Computed values

HSE06 run on (011) orthorhombic FeAlF5 surface (Immm), terminated by F over AlF, from the bulk band edges finished: ionization potential = 10.14 eV
r²SCAN+rVV10 run on BaAgScTe3 (P21/m), (10-1) surface, ending in Ba over Te, from the bulk band edges finished: ionization potential = 2.81 eV
HSE06 run on olivine-type Mg2SiS4 (Pnma), (201) surface, ending in S over half a plane of Mg, MgS and S, from the bulk band edges finished: ionization potential = 6.87 eV
r2SCAN run on (011) orthorhombic Rb2O2 surface (Immm), terminated by Rb over O, from the bulk band edges (remark: The ionisation energy lies outside the usual range, so it may be wrong) finished: ionization potential = 1.70 eV